orthorhombic CdAg₂SiSe₂Te₂ in Fmm2, orthorhombic, under biaxial strain of -1% in the (001) plane by GGA-PBEsol → density of states N(E) averaged over approximately E_F ± 0.2 eV 0.033 states/eV per atom, E_strained − E_unstrained 0.846 meV per atom, avg. in-plane stress (+ = tension) -0.468 GPa
tetragonal Cu₈Fe in I4/mmm, tetragonal by OFR2 → density of states N(E) averaged over approximately E_F ± 0.2 eV 0.612 states/eV per atom, spin polarization near the Fermi level -52.89 %, highest spin magnetic moment among all atomic sites 2.668 μB
TiCuB in R3m by GGA-PBEsol → density of states N(E) averaged over approximately E_F ± 0.2 eV 0.536 states/eV per atom, energy per atom referenced to the P3̄m1 structure 6.07 meV per atom
trigonal SnZrHfTe₆ in P3m1, trigonal by HSE → density of states N(E) averaged over approximately E_F ± 0.2 eV 0.119 states/eV per atom
tetragonal CuNiZr₄ in I422, tetragonal by LDA → density of states N(E) averaged over approximately E_F ± 0.2 eV 1.099 states/eV per atom
tetragonal Al₅CuPtAg in P4mm, tetragonal by GGA-PBEsol → density of states N(E) averaged over approximately E_F ± 0.2 eV 0.294 states/eV per atom
tetragonal ZnLaCa in I4mm, tetragonal by GGA-PBEsol → density of states N(E) averaged over approximately E_F ± 0.2 eV 0.815 states/eV per atom, average Fermi velocity 2.911 10⁵ m/s
monoclinic WTi₂ZrC₄ in C2/m, monoclinic by r2SCAN+D3(BJ)+SOC → density of states N(E) averaged over approximately E_F ± 0.2 eV 0.291 states/eV per atom
A15 IrTi₃, uniaxial strain ∥ [001]: +2% by r²SCAN → density of states N(E) averaged over approximately E_F ± 0.2 eV 1.219 states/eV per atom, E_strained − E_unstrained 0.550 meV per atom, uniaxial stress σ (positive in tension) 1.014 GPa
rhombohedral SnIn₂Cu₄Ca in R3̄m, rhombohedral by optB88-vdW → density of states N(E) averaged over approximately E_F ± 0.2 eV 0.398 states/eV per atom
tetragonal Nb₄Ta₅ in I4/mmm, tetragonal by GGA-PBEsol → density of states N(E) averaged over approximately E_F ± 0.2 eV 1.347 states/eV per atom
trigonal WSi₄C₅ in P3m1, trigonal by r²SCAN → density of states N(E) averaged over approximately E_F ± 0.2 eV 0.159 states/eV per atom
CaMg3La2Ir4 in C222 by HISS → density of states N(E) averaged over approximately E_F ± 0.2 eV 0.339 states/eV per atom
tetragonal Cu₃MoTi₄ in P4/mmm, tetragonal by GGA-PBEsol → density of states N(E) averaged over approximately E_F ± 0.2 eV 1.021 states/eV per atom, spin polarization near the Fermi level -2.00 %, highest spin magnetic moment among all atomic sites 0.557 μB
tetragonal Zr₂LaMg₃ in P4/mmm, tetragonal by r²SCAN (remark: doubtful) → density of states N(E) averaged over approximately E_F ± 0.2 eV 1.012 states/eV per atom
monoclinic Al₅Ni₂Ru₃ in P2/m, monoclinic, (001)-plane biaxial strain: +1.5%, cell clamped out of plane by r²SCAN → density of states N(E) averaged over approximately E_F ± 0.2 eV 0.226 states/eV per atom, E_strained − E_unstrained 7.784 meV per atom, avg. in-plane stress (+ = tension) 6.580 GPa
rhombohedral ordered Ta₀.₂Nb₀.₈As in R3̄m, rhombohedral, pressure: 6 GPa by r²SCAN → density of states N(E) averaged over approximately E_F ± 0.2 eV 0.810 states/eV per atom
orthorhombic Sn₈IrNi in C222, orthorhombic by LDA (remark: doubtful) → density of states N(E) averaged over approximately E_F ± 0.2 eV 0.384 states/eV per atom
alpha′-Ag3In in Pm-3m, +1.2% uniaxial strain along [111] by r²SCAN → density of states N(E) averaged over approximately E_F ± 0.2 eV 0.286 states/eV per atom, average Fermi velocity 12.98 10⁵ m/s, E_strained − E_unstrained 0.914 meV per atom, uniaxial stress σ (positive in tension) 1.283 GPa
Ti2AlC MAX phase in P63/mmc by r²SCAN → density of states N(E) averaged over approximately E_F ± 0.2 eV 0.323 states/eV per atom
tetragonal Ni₂BeSi in P4/mmm, tetragonal by HSE12s → density of states N(E) averaged over approximately E_F ± 0.2 eV 0.284 states/eV per atom, average Fermi velocity 9.130 10⁵ m/s, G_VRH 73.14 GPa, VRH Young's modulus 195.8 GPa, elastic stiffness coefficient c11 238.3 GPa, elastic stiffness coefficient c12 189.5 GPa
hexagonal Ru₂B₃ in P6₃/mmc, hexagonal, pressure: 15 GPa by LDA → density of states N(E) averaged over approximately E_F ± 0.2 eV 0.192 states/eV per atom
trigonal PbAlTe₃ in P3̄1m, trigonal by r2SCAN+D3(BJ) → density of states N(E) averaged over approximately E_F ± 0.2 eV 0.604 states/eV per atom
FePdNi in P-6m2 by GGA-PBEsol → density of states N(E) averaged over approximately E_F ± 0.2 eV 0.807 states/eV per atom, average Fermi velocity 3.329 10⁵ m/s, spin polarization near the Fermi level -65.29 %, G_VRH 81.44 GPa, VRH Young's modulus 215.4 GPa, highest spin magnetic moment among all atomic sites 2.859 μB